Cu(111) (bare) versus SiOCH, represented by methylated amorphous SiO₂ with 2.8 Si–CH₃ and 1.4 OH per nm², initial uptake of (ethylcyclopentadienyl)(pyrrolyl)ruthenium after the inhibitor bis(dimethylamino)dimethylsilane (100 Pa; a layer with a one-molecule gap in each cell wherever it stays, which leaves SiOCH with none), gas-phase precursor at a pressure of 10 Pa | transition-state theory on r2SCAN+rVV10 (no better than guessing on published processes) (remark: this method missed its lab check on sticking probabilities; first steps on ideal surfaces, not a film's selectivity; one patch of a glass that a learned potential made; the slab may have a lower form; this approach missed its lab check on selectivity; uptake on Cu(111) may be too high) | log10(R_Cu(111)/R_SiOCH) for uptake at 150 °C 13.9 | log10(R_Cu(111)/R_SiOCH) for uptake at 350 °C 6.5